Simulation summary

1. Ge2SSe, sheet: DFT-HSE06 electron affinity 3.05 eV
2. In2SbAsSe3Te3, 2D slab: DFT-r2SCAN (remark: doubtful) electron affinity 4.91 eV
3. germanium selenide, 2D slab, biaxial in-plane strain ε = +3.2%: DFT-PBEsol electron affinity 3.66 eV
4. MoSSe, 2D slab, biaxial in-plane strain ε = +2.4%: DFT-PBEsol electron affinity 4.28 eV
5. molybdenum disulfide, 2D slab, uniaxial strain of +1.5% parallel to the shortest primitive vector: DFT-HSE06 electron affinity 4.09 eV
6. BiSbTe3, 2D slab: DFT (LDA) electron affinity 4.54 eV
7. ordered Zr0.5Ti0.5SnS4, 2D slab: DFT-r2SCAN electron affinity 6.31 eV
8. ordered In0.5Ga0.5S, 2D slab: PBE+D3 (remark: doubtful) electron affinity 4.55 eV
9. Bi2SSeTe, sheet: DFT-PBEsol (remark: doubtful) electron affinity 4.68 eV
10. ordered Sn0.5Ge0.5Bi2Te4, 2D slab, uniaxial strain of +2% parallel to the shortest primitive vector: rSCAN electron affinity 4.37 eV
11. GeBiSbTe4, sheet: DFT-r2SCAN (remark: doubtful) electron affinity 4.77 eV
12. SnGeSe2, sheet, +2% uniaxial strain along a shortest lattice vector, other dimensions held: DFT (LDA) (remark: doubtful: the k-points may have missed a band edge, or a crossing of bands) electron affinity 3.81 eV
13. BiSbSe3, 2D slab: WC electron affinity 5.15 eV
14. Hf3TiSe8, sheet: rev-vdW-DF2 electron affinity 5.38 eV
15. ordered W0.5Mo0.5S2, 2D slab, biaxial in-plane strain ε = -1.5%: HSE06@PBE electron affinity 3.57 eV
16. TiPt2S2Se4, sheet, +1% uniaxial strain along a shortest lattice vector: DFT-PBEsol (remark: doubtful) electron affinity 4.94 eV
17. SnSSe, sheet: DFT-r2SCAN (remark: doubtful) electron affinity 5.78 eV
18. Sn3Se5S, 2D slab, biaxial in-plane strain ε = +3%: DFT-PBEsol (remark: doubtful) electron affinity 5.36 eV
19. gallium trichloride, 2D slab: DFT-r2SCAN electron affinity 3.80 eV
20. Ni2CdCl6, 2D slab: PBEsol+U electron affinity 4.37 eV
21. SnZrS4, 2D slab: DFT-r2SCAN electron affinity 6.26 eV
22. W2S3Se, sheet, +4% uniaxial strain along a shortest lattice vector, other dimensions held: vdW-DF-cx (remark: doubtful) electron affinity 3.92 eV
23. NbIrS4, 2D slab: revPBE electron affinity 4.86 eV
24. ordered GaSe0.5S0.5, 2D slab: DFT-PBE (remark: doubtful) electron affinity 3.90 eV
25. Ga6Te3Se2S, 2D slab, biaxial in-plane strain ε = +3%: HSE06@PBE (remark: doubtful) electron affinity 4.19 eV
26. gallium selenide, 2D slab, biaxial in-plane strain ε = +1.6%: DFT-PBEsol electron affinity 4.08 eV
27. hafnium nitride iodide, 2D slab, biaxial in-plane strain ε = -1%: HSEsol electron affinity 3.76 eV
28. ordered W0.5Mo0.5Se2, 2D slab: DFT-PBE electron affinity 3.75 eV
29. As2S3, sheet: DFT-PBE electron affinity 4.59 eV
30. GeSb2Se2Te2, sheet, -1% uniaxial strain in its plane, at right angles to a shortest lattice vector: DFT-r2SCAN (remark: doubtful: the k-points may have missed a band edge, or a crossing of bands) electron affinity 3.88 eV
31. GeGaSbSe4, 2D slab: HSE06@PBE electron affinity 4.68 eV
32. tungsten disulfide, 2D slab: DFT-PBEsol electron affinity 3.76 eV